Calculated properties

| formula | symmetry | case | theory | remark | result |
|---|---|---|---|---|---|
| adsorbed PH3 on Ru(0001) | - | - | RPBE//rev-vdW-DF2 | the same calculation in rev-vdW-DF2 missed its lab check on binding energies; some starts fell apart, so it may be short-lived | Gibbs free energy change on adsorption (harmonic) at 200 °C and 10 Pa 0.07 eV; Gibbs free energy change on adsorption (harmonic) at 300 °C and 10 Pa 0.29 eV; Gibbs free energy change on adsorption (harmonic) at 400 °C and 10 Pa 0.51 eV |
| baddeleyite (ZrO2) | - | Mg atom occupying a Zr lattice site, charge state -2 | r2SCAN | such values missed their lab check, which had only other elements | initial-state Zr 3d BE shift vs. pristine bulk (one atom, 3.8 Å from defect center) -0.52 eV |
| near-interfacial N-centered dangling bond (back-bond atoms: 2 Si) in a nitrided-SiO2-on-Si(110) structure | - | 0.3 Å into the amorphous SiO2 from interface 2, total charge 0, reaction: N-H → bare N + H in a nearby bond | r2SCAN | one path at one site in one model; only H's modes are counted; not checked against measurements | forward-barrier shift from zero-point motion with hydrogen -0.172 eV; zero-point correction to the forward migration or reaction barrier for ²H -0.121 eV; change in reverse barrier height due to zero-point energy, H case -0.078 eV; ZPE(transition state) − ZPE(final state) for deuterium -0.055 eV; ΔZPE of reaction for H -0.093 eV; reaction ZPE change, products minus reactants, with D -0.066 eV |
| gas-phase dissociative electron attachment e⁻ + Mo(vinyl)F5 → MoF5 + C2H3⁻ | - | - | r²SCAN-D4//ωB97X-D3(BJ) | not checked against measurements | minimum energy thermochemically required for the reaction at 0 K 1.12 eV |
| the reactant complex of the gas-phase ligand exchange Zn(CH3)2 + SiH3N(CH3)2 → Zn(N(CH3)2)(CH3) + SiH3CH3 | - | singlet | ωB97M-V//ωB97X-D3(BJ) | not checked against measurements | ΔH_298 with respect to the isolated reactants -28.9 kJ/mol |
| gas-phase electron–IrO(OH)2 collision process yielding the Ir(OH)2⁺ fragment ion, a neutral O atom and 2 free electrons | - | - | r²SCAN-D4//ωB97X-D3(BJ) | not checked against measurements; includes a large, rough spin-orbit shift | minimum energy thermochemically required for the reaction at 0 K 13.77 eV |
| a-InGaZnO (In:Ga:Zn = 4:2:3) | - | O atom (bonded to 1 In and 3 Zn; 3.00 Å from the defect) at interstitial H (charge -1; as H on metal; nearest metals In at 1.8 Å, Zn at 1.8 Å, Ga at 2.8 Å, In at 2.9 Å and Zn at 3.0 Å) | r2SCAN | not checked against measurements; a learned potential made the glass; usually not the lowest form at this charge; without the cell's charged background, about 0.2 eV higher per unit of positive charge; with the core hole its sign may differ | initial-state oxygen 1s core-electron binding energy minus its mean value in the film without defects 0.05 eV; O 1s binding energy shift in the initial-state approximation, relative to the same atom without the defect -0.14 eV |
| fluorinated β-Ga2O3(010), with 11.6 F per nm² | - | reaction Ga* + PMe3(g) → Ga(PMe3)* at a top Ga atom (originally bonded to 3 F and 2 O), 1.37 nm² cell | r²SCAN+rVV10 | not checked against measurements; the surface is metastable, as it has a lower form | ΔE of ligand uptake -2.51 eV |
| WO3 | P21/c | Si on W's site, in the growth that favours it most, with chemical potentials relative to the elements of -6.86 eV for Si and -5.96 eV for W | r²SCAN with HSE06 band edges | not checked against measurements | E_form at the VBM (q = +1) 2.92 eV; E_form at the VBM (q = -2) 6.95 eV |
| Nb-substituted InGaZnO4 (R3m, 11.1% of the Zn sublattice, 1.4×10²¹ cm⁻³) | - | non-SOC calculation, crystal with distinct Ga and Zn layers, ordered array of charge-neutral dopants, undoped lattice constants from r2SCAN | HSE06 on r²SCAN geometries | not checked against measurements; its carriers are neither clearly free nor bound | niobium character of the conduction band edge 0.6 %; spin splitting at the bottom of the conduction band (E_minority − E_majority) 0.028 eV |
| reactant complex of the gas-phase reaction Hf(N(CH3)2)3Cp + SiH3OH → Hf(N(CH3)2)3(OSiH3) + CpH | - | singlet; second reactant: a molecular model of a lone silanol, in its smallest model; surface modeled: silica | ωB97X-D3(BJ) | - | Hf–C distance (bond broken in the reaction) 2.50 Å; Hf-C MBO (bond broken on reaction) 1.76; H–O distance (bond broken in the reaction) 0.96 Å; H-O MBO (bond broken on reaction) 0.93; Hf–O distance (bond formed in the reaction) 2.26 Å; Mayer bond order for the hafnium–oxygen bond established in the course of the reaction 0.37 |
| rutile polymorph of TiO2 | - | (110) film strained 50% of the way to the lattice of SnO2, space group Ima2, the ideal rutile cell's axes a ≤ b, single domain at 0 K and fixed strain | LDA | the same calculation in r2SCAN+rVV10 missed its lab check; the cell is polar, so this may be a frozen ferroelectric's response; its symmetry isn't settled; undoped rutile TiO2 comes out much too soft | min. principal dielectric constant (static) 64.9; principal static dielectric constant ε2 (ε1 ≤ ε2 ≤ ε3) 231; maximum static dielectric eigenvalue ε_max 243 |
| 4H-SiC(0001), with one OH on each top Si atom | - | C atom (in C5H9N2, which has no bond to the surface; bonded to H, C and N; one of 2 alike) of reacted 1,3-dimethylimidazol-2-ylidene (turned into C5H9N2 (with H from the slab, with no bond to the surface)), coverage 1.02 per nm² | PBEsol ΔSCF on r²SCAN+rVV10 geometries | not checked against measurements; an idealized termination; other products may be lower | core-level C 1s binding-energy shift (relative to C bonded to H, C and N in gaseous IMe) 1.46 eV |
| Zr3AlN | Cmcm, #63 | r2SCAN-relaxed structure, a < c < b | r²SCAN + Boltzmann transport with a constant mean free path | this method missed its lab check; so anisotropic that a polycrystal's value can lie far from the mean | effective carrier density derived from the magnitude of the averaged Hall coefficient at 295 K 1.46 ×10²² cm⁻³; Hall mobility at 295 K divided by the mean free path in nm 2.71 cm²/(V s) |
| dissociation of adsorbed CH2N into adsorbed CH2 and N on Hf/N-terminated HfN(100) | - | - | rev-vdW-DF2 | - | TS C···N distance (bond cleavage) 2.30 Å; imaginary frequency of the transition state (magnitude, rigid slab) 341 cm^-1; total net Bader charge of the adsorbed species in the TS geometry -1.82 e; ΔZPE‡ (forward) -0.06 eV |
| gas-phase ion-pair formation e⁻ + EtCHO → C2H5⁺ + HCO⁻ + e⁻ | - | parent molecule: propanal | CCSD(T)//ωB97X-D3(BJ) | not checked against measurements | minimum energy thermochemically required for the reaction at 0 K 11.31 eV |
| bare Mo(110) | - | ordered monolayer of the phosphonic acid C10H6F17O3P (R-PO(OH)2 → RPO3* + H2, R = 1H,1H,2H,2H-perfluorodecyl), 2.86 molecules per nm², 1 per cell | rev-vdW-DF2 | - | number of gauche dihedrals in the tail chains 0 per cell; mean molecule–substrate bond count 5 per molecule; average O–Mo bond length (molecule–surface) 2.25 Å |
| gas-phase ion-pair formation e⁻ + GaCl2(OtBu) → GaCl2⁻ + OtBu⁺ (rearranged) + e⁻ | - | - | r²SCAN-D4//ωB97X-D3(BJ) | not checked against measurements | minimum energy thermochemically required for the reaction at 0 K 6.52 eV |
| scandium substituting for aluminum at the 180-degree domain wall on (10-10) in wurtzite AlN | - | inversion boundary IDB* with zigzag structure, defect with q = 0, periodic wall area 93 Å² per defect | LDA on r²SCAN+rVV10 geometries | not checked against measurements | E_bind (defect–wall, positive when attractive) 0.092 eV; absolute domain-to-domain energy difference of the defect 0.000 eV |
| In-Zn-O in the amorphous phase (In:Zn at. ratio 1:2) | - | O atom (of those within 4 Å) whose 1s level changes most at an O vacancy holding one H (charge +1) | LAK ΔSCF on r²SCAN geometries | not checked against measurements; a learned potential made the glass; some sites include a lasting rearrangement of the glass | dispersion (1 s.d.) of oxygen 1s core-level shifts among 6 sites 0.23 eV |
| gas-phase dissociation Si(O)HMe → SiHMe + O | - | - | CCSD(T)//ωB97X-D3(BJ) | not checked against measurements | BDE at 0 K 6.43 eV |
| single Ru adatom on a free-standing pristine 1H-MoSe2 monolayer | - | at its adsorption site | r²SCAN+rVV10 | this method missed its lab check | distance of the atom from the monolayer mid-plane 2.77 Å |
| Pt2Si | I4/mmm | 0.2 at.% excess Si | RPBE + dilute-defect thermodynamics | the same calculation in r2SCAN missed its lab check on diffusion in compounds | apparent activation energy for diffusion parallel to c by the Pt vacancy mechanism at 300 °C, formation and migration energies combined 1.79 eV; Q_eff (Pt interstitial, ∥ c, 300 °C), formation plus migration 4.20 eV |
| fluorinated wurtzite ZnO(10-10), with 11.9 F per nm² | - | ligand transfer F* + BBr3 → Br* + BFBr2, which hands Br to a top Zn atom (originally bonded to 4 F and 1 O), 1.34 nm² cell | RPBE//r²SCAN+rVV10 | not checked against measurements; the surface is metastable, as it has a lower form | E_ads of the reactant prior to reaction (more negative = stronger binding) 0.03 eV; reaction energy from the separated reactants to the separated products -1.17 eV; E(adsorbed products) − E(separated reactants) -0.97 eV; E_des(product) -0.21 eV |
| gas-phase dissociative electron attachment e⁻ + SeH(OMe) → SeH + OCH3⁻ | - | - | PBE0-D3(BJ)//ωB97X-D3(BJ) | not checked against measurements | minimum energy thermochemically required for the reaction at 0 K 0.63 eV |
| 2×1-reconstructed Si(100) with both atoms of each dimer terminated by one H apiece | - | reaction Si-H* + B2H6 → Si-B2H5* + H2, 1.18 nm² supercell | ωB97M-V//r²SCAN+rVV10 | not checked against measurements; other bonds change too | reaction energy from the separated reactants to the separated products 0.02 eV |
| (0001) Al0.25Ga0.75N capped with Al2O3 | - | O atom (bonded to 2 Al at 1.70 to 1.73 Å with an angle of 133°; 1.5 Å from the defect's centre; 4.9 Å into the amorphous Al2O3 from the interface at the Ga face (0001) of Al0.25Ga0.75N) at an O vacancy (charge +1; spin moment 1 μB; 4.8 Å into the amorphous Al2O3 from the interface at the Ga face (0001) of Al0.25Ga0.75N) in a stack | HSE06 ΔSCF | atoms' shifts narrowly missed their lab check; one small model of the interface; the glass has partly ordered; the mean of any spin-split line; atoms move off their sites | ΔEB(O 1s) referenced to the average line position inside the a-Al2O3 layer without the defect -0.64 eV |
| aqueous [Pd(NH3)3(H2O)]²⁺ | - | square planar, singlet | B3LYP-D4/C-PCM with no outer waters | - | shortest bond length from Pd to ammonia 2.030 Å; longest bond length from Pd to ammonia 2.059 Å; distance between palladium and the coordinated water oxygen 2.097 Å |
| previously adsorbate-free (100) face of MgO loaded with 5.7 HCl per square nanometer | - | 1.41 nm² surface cell | r²SCAN+rVV10 | a rebuilt layer, which a real surface needn't reach; from a provisional projection | average H–O ICOHP of added H bonded to 1 O -9.46 eV; mean BO(H–O) by ICOBI, added H bonded to 1 O 0.76 |
| gas-phase DEA channel GeF2(OH) + e⁻ → GeF2⁻ + OH | - | - | r²SCAN-D4//ωB97X-D3(BJ) | not checked against measurements | minimum energy thermochemically required for the reaction at 0 K 1.19 eV |
| CH3NH2 adsorbed on the Si-terminated (10-11) surface of hexagonal MoSi2 | - | - | RPBE//rev-vdW-DF2 | the same calculation in rev-vdW-DF2 missed its lab check | binding energy to the surface (negative if bound) -0.64 eV; ΔEf (vs. CH4(g), NH3(g), H2(g)) 0.52 eV |
| MoOClBr → MoClBr + O (gas phase) | - | - | ωB97M-V//ωB97X-D3(BJ) | not checked against measurements | BDE at 0 K 6.51 eV |